Computed values

1. Heusler NbRu<sub>2</sub>Ga in #225: r2SCAN+SOC density of states N(E) averaged over approximately E<sub>F</sub> ± 0.2 eV 0.046 states/eV per atom
2. Ti<sub>3</sub>WNi<sub>2</sub> in #123: HISS density of states N(E) averaged over approximately E<sub>F</sub> ± 0.2 eV 0.702 states/eV per atom